Computed values

Within rev-vdW-DF2, the reaction Al(CH3)2Cl2* + ZrCl3* → Zr(CH3)Cl3* + Al(CH3)Cl2* on Al-terminated D023-ZrAl3(110) (remark: the saddle is only one stage's, and another may be higher; DFT didn't follow the whole path) is found to have a length of the breaking Al-C bond in the transition state of 3.38 Å, a C-Zr bond length in the transition state (forming bond) of 2.48 Å, a ν‡ (magnitude of the imaginary frequency, fixed slab) of 26 cm^-1, a q_ads(TS), net Bader charge of -1.58 e and a ΔZPE‡ (forward) of -0.01 eV.
Within rev-vdW-DF2, the reaction Al(CH3CH(CH2)CH3)(Me-amd)* → Al(Me-amd)* + CH3CH(CH2)CH3* on Al-terminated NiAl(100) (Me-amd: N,N'-dimethylacetamidinate) is found to have a length of the breaking Al-C bond in the transition state of 2.40 Å, a ν‡ (magnitude of the imaginary frequency, fixed slab) of 491 cm^-1 and a ΔZPE‡ (forward) of -0.05 eV.
Within rev-vdW-DF2, the reaction Al(C2H5)(hfac)* → Al(hfac)* + C2H5* on Al/Cu-terminated η2-CuAl(001) (axes b < c < a) (hfac: hexafluoroacetylacetonate) is found to have a length of the breaking Al-C bond in the transition state of 2.26 Å, a ν‡ (magnitude of the imaginary frequency, fixed slab) of 181 cm^-1, a q_ads(TS), net Bader charge of -1.36 e and a ΔZPE‡ (forward) of -0.06 eV.
the reaction Al(acac)(CH3)2* → Al(acac)(CH3)* + CH3* on Al/Cu-terminated θ-CuAl2(101) (acac: acetylacetonate) was studied in rev-vdW-DF2, where its length of the breaking Al-C bond in the transition state equals 2.31 Å, its ν‡ (magnitude of the imaginary frequency, fixed slab) equals 33 cm^-1, its q_ads(TS), net Bader charge equals -1.52 e and its ΔZPE‡ (forward) equals -0.02 eV.